[optB88-vdW//r²SCAN+rVV10] non-crystalline HfO2 with 6.7 surface OH groups per square nanometer, reaction C8H11O2Si* + H* → C6H6 + C2H6O2Si* at a full inhibitor layer of trimethoxy(phenyl)silane (bound by SiPh(OMe)3 + H* → SiC8H11O2* + CH4O; 2.5 per nm²), 1.19 nm² periodic slab model (remark: r2SCAN+rVV10 missed its lab check on layers' densities and losses; one patch of a glass that a learned potential made; other bonds change too): activation barrier = 1.85 eV, ΔE_rxn to the adsorbed products = -0.36 eV, overall reaction energy to the desorbed, non-interacting products = 0.06 eV, desorption energy E_des of the gas-phase product = 0.43 eV
[HSE06-D3(BJ)//r²SCAN+rVV10] non-crystalline SiO2 with 4.1 surface OH groups per square nanometer, reaction O-H* + Ir(MeCp)(chd) → O-Ir(chd)* + MeCpH (Ir(MeCp)(chd) = (1,3-cyclohexadiene)(methylcyclopentadienyl)iridium), 1.45 nm² periodic slab model (remark: r2SCAN+rVV10 missed its lab check on barriers; a lower path may exist; one patch of a glass that a learned potential made; the slab has a lower form): E_TS − E_IS, with the adsorbed state as initial state (IS) = 2.00 eV, apparent barrier (transition state vs. separated reactants) = 0.81 eV
[r²SCAN+rVV10] clean TiN(100), reaction [C6H6N]* + Si2Cl6 → Cl* + [C6H6N]Si(SiCl3)Cl2 at a full inhibitor layer of aniline (bound by aniline → C6H6N* + ½ H2; 4.5 per nm²), 1.78 nm² periodic slab model (remark: not checked against measurements; a higher saddle may lie on the way; its electronic state is in doubt): E_TS − E_IS, with the adsorbed state as initial state (IS) = 2.54 eV
[rev-vdW-DF2//r²SCAN+rVV10] bare Ru(0001), reaction [C4H6O2]H* + RuO4 → [C4H6O2]ORuO2(OH)* at a full inhibitor layer of butanoic acid (bound by nPrCOOH → C4H7O2* + ½ H2; 6.3 per nm²), less one molecule per cell,, 1.57 nm² cell (remark: not checked against measurements; an unconfirmed saddle; the adsorbed precursor is ionized, so this holds only at about one per cell): E_TS − E_IS, with the adsorbed state as initial state (IS) = 1.48 eV